Simulation summary

r2SCAN meta-GGA run on Ti_Al in the TiN(001)/a-Al2O3/TiN(001) stack with 5.2 excess O per nm², 2.2 angstrom from the electrode's outer atomic plane at interface no. 1, bonding partners 1 N and 5 O, 8.6×10¹³ per square centimetre (remark: one site in one model; not checked against measurements) finished: formation energy at the electrode's Fermi level (against hcp Ti and fcc Al) = -0.75 eV